According to r²SCAN, B12 In3 Ni1 Ti8 in No. 147 has a magnetic moment per atom of 0.0 μB/atom. At the r²SCAN level, Cd1 O12 Pt2 Ru3 in No. 65 shows a mean atomic volume of 11 Å3/atom. At the HSE06 without dispersion (on r²SCAN+rVV10's structures) level, Ge1 H6 Li2 O6 in No. 147 (scheme: MBD-FI, parts: layers) shows a HSE06 interlayer binding energy without van der Waals correction of 14.0 meV/Å². According to r²SCAN, As1 In4 P2 Sb1 in No. 121 has an ε_elec from r2SCAN of 12.08. According to LDA, Ti2W5N8 in Cmmm has a mean atomic volume of 11 Å3/atom. At the r²SCAN level, Ge2 Ni1 O6 in No. 62 shows a mean atomic volume of 9 Å3/atom. At the r²SCAN level, the (110) surface of MnRuIrSi in F-43m (remark: on (110), nearest to Ru) shows an E_ads(dissociated CH4, adjacent fragments, r2SCAN) of 0.10 eV. At the r²SCAN+U level, Ca1 Mn1 O6 Si2 in No. 15 shows a modulus of rigidity (G) of 58 GPa and a modulus of elasticity in tension of 147 GPa.